Simulation summary

Formula & Case & Method & Remark & Quadrupole coupling C_Q of ¹⁷O [MHz] \\
\hline
a-InGaZnO$_4$ cooled at a rate of 270 × 10¹² K/s & O atom (bonded to 2 In, 1 Ga and 1 Zn; 3.20 Å from the defect) at interstitial H (charge -1; as a hydroxyl; nearest metals Zn at 2.6 Å, Zn at 2.7 Å, Zn at 2.8 Å, In at 2.9 Å and In at 3.3 Å) & HSE06 on r2SCAN geometries & such values missed their lab check; a learned potential made the glass; metals trap two of the electrons, and in HSE06 such forms are almost never as stable as charge +1; includes a lasting rearrangement of the glass; the sign means little, as η is near 1 & 1.12 \\